First-principles data

## tetragonal zircon BiO₄V
r2SCAN+rVV10 results
shear modulus: 37 GPa
Young's modulus: 102 GPa